First-principles data

[r²SCAN] HfO₂ (monoclinic, P21/c), clamped to the polar phase's (111) plane at +2% biaxial strain, in its own lowest orientation (remark: not checked against measurements): energy relative to the polar Pca21 film = -18.3 meV per formula unit